{"compound": "the reaction cyclo[C(CH2CH2)CHCHCHCH]* → cyclo[C(CHCH2)CHCHCHCH]* + H* on Ru(10-11)", "method": "rev-vdW-DF2", "remark": "this method missed its lab check", "activation energy from the adsorbed reactant [eV]": 0.27}
{"compound": "MoO(NH)* → MoON* + H* on the Mo/N-terminated β-Mo2N(001) surface", "method": "RPBE//rev-vdW-DF2", "activation energy from the adsorbed reactant [eV]": 1.64}
{"compound": "the reaction SiF2* → SiF* + F* on Si-terminated C54-TiSi2(111) precovered with 17.6 Si per nm²", "system": "1.36 nm² cell", "method": "RPBE//rev-vdW-DF2", "remark": "the surface itself rearranges; the layer rearranges into a lower form than its reference; the layer has a lower arrangement that the search missed; the barrier may be far too high, as the path may not begin at the reactant's lowest pose; the search may have missed a lower arrangement of the layer", "activation energy from the adsorbed reactant [eV]": 1.76, "ETS − E(separately adsorbed products) [eV]": 1.35}
{"compound": "conversion of the ring species cyclo[C(CO)CHCHCHCH]* to cyclo[C(C)CHCHCHCH]* with release of O* onto Rh(211)", "method": "r2SCAN+rVV10//rev-vdW-DF2", "remark": "the same calculation in rev-vdW-DF2 missed its lab check; the slab's lower magnetic state isn't used", "activation energy from the adsorbed reactant [eV]": 0.85, "Ea,app (from the gas-phase reactant) [eV]": -3.45}